Computed values

Calculations on Sr2MoWO6 (space group P-1) with TPSS (remark: doubtful: it includes the strain energy of another functional's geometry) yield an excess enthalpy over a mechanical mixture of C2/m SrMoO$_3$ and C2/m SrWO$_3$ of -14.70 meV per atom.